DFT results

CsRbKCrF6 (F-43m) by DFT (r2SCAN) → largest normal-mode wavenumber at the simulation cell's Brillouin-zone center 548.7 1/cm, maximum atom-resolved spin moment 2.847 μ_B
Cd2H3F (Pn-3m) by PET-MAD-S 1.6 (machine-learned potential) → largest normal-mode wavenumber at the simulation cell's Brillouin-zone center 913.8 1/cm
SiGe3O8 (P3) by DFT-PBE → largest normal-mode wavenumber at the simulation cell's Brillouin-zone center 1107 1/cm
PtS2, 2D sheet by DFT (r2SCAN) → largest normal-mode wavenumber at the simulation cell's Brillouin-zone center 351.1 1/cm
Mg2SO (P4/mmm) by DFT-PBEsol → largest normal-mode wavenumber at the simulation cell's Brillouin-zone center 483.2 1/cm
YSc4Ga2N7 (Cm) by SevenNet-0 (machine-learned potential) → largest normal-mode wavenumber at the simulation cell's Brillouin-zone center 652.2 1/cm
TiSiN2O (Cm) by DFT-PBE → largest normal-mode wavenumber at the simulation cell's Brillouin-zone center 999.5 1/cm, directionally averaged hole effective mass (harmonic mean) 1.390 m0
Mg3ZnO4 (Pm-3m) by SevenNet-l3i5 (machine-learned potential) → largest normal-mode wavenumber at the simulation cell's Brillouin-zone center 482.1 1/cm, mixing enthalpy with respect to Fm-3m MgO and Fm-3m ZnO -6.415 meV per atom
Si5Ge3 (P-43m) by RPBE → largest normal-mode wavenumber at the simulation cell's Brillouin-zone center 450.8 1/cm, enthalpy of mixing ΔH_mix with respect to pure Fd-3m germanium and Fd-3m silicon 25.88 meV per atom
Sn5Si3 (P-43m) by GFN1-xTB (tight binding) → largest normal-mode wavenumber at the simulation cell's Brillouin-zone center 354.7 1/cm, enthalpy of mixing ΔH_mix with respect to pure Fd-3m silicon and Fd-3m tin 147.4 meV per atom
Sn3CSi12 (I-4m2) by PET-OMAD-S (machine-learned potential) → largest normal-mode wavenumber at the simulation cell's Brillouin-zone center 500.3 1/cm, mixing enthalpy with respect to P-4m2 SnSi3 and P-4m2 CSi3 97.94 meV per atom
InAl3As4 (I-42m) by DFT-PBEsol → largest normal-mode wavenumber at the simulation cell's Brillouin-zone center 366.0 1/cm
Y2O2Se (I4/mmm) by MACE-MPA-0 (machine-learned potential) → largest normal-mode wavenumber at the simulation cell's Brillouin-zone center 571.2 1/cm
MgSn2Zn9O12 (P31m) by MACE-MPA-0 (machine-learned potential) → largest normal-mode wavenumber at the simulation cell's Brillouin-zone center 518.1 1/cm
LiAg3 (Fm-3m) by DFT-PBEsol (remark: doubtful) → largest normal-mode wavenumber at the simulation cell's Brillouin-zone center 325.5 1/cm
InN (F-43m) by PET-OMAD-S (machine-learned potential) → largest normal-mode wavenumber at the simulation cell's Brillouin-zone center 557.4 1/cm
K2Au8Sn3Ge (Fmm2) by PET-OMAD-S (machine-learned potential) → largest normal-mode wavenumber at the simulation cell's Brillouin-zone center 162.6 1/cm
TaTe4 (P4/mcc) by DFT-PBEsol (remark: doubtful: the k-mesh, or the interpolation on it, may be too coarse) → largest normal-mode wavenumber at the simulation cell's Brillouin-zone center 181.4 1/cm
cubic BaTiO3 (Pm-3m) by DFT (LDA) → largest normal-mode wavenumber at the simulation cell's Brillouin-zone center 759.4 1/cm
Si3Ge5 (P-43m) by Tersoff (force field) → largest normal-mode wavenumber at the simulation cell's Brillouin-zone center 438.7 1/cm, enthalpy of mixing ΔH_mix with respect to pure Fd-3m silicon and Fd-3m germanium 7.829 meV per atom
In3AlGa2Se6, sheet by DFT-PBEsol → largest normal-mode wavenumber at the simulation cell's Brillouin-zone center 351.6 1/cm
S (P3_121) by PBE+D3(BJ) → largest normal-mode wavenumber at the simulation cell's Brillouin-zone center 464.3 1/cm
In2SbAs (P-4m2) by RPBE+D3 → largest normal-mode wavenumber at the simulation cell's Brillouin-zone center 190.1 1/cm, mixing enthalpy with respect to F-43m InAs and F-43m InSb 19.84 meV per atom